Computed values

Within PBEsol, the (0001) surface of InCa3N3 [No. 176] (d_slab = 7.5 Å) is found to have an ionization potential of 4.03 eV.
Within N12, the (11-20) surface of ZnSrOTe [No. 186] (d_slab = 10.4 Å) is found to have an ionization potential of 4.39 eV.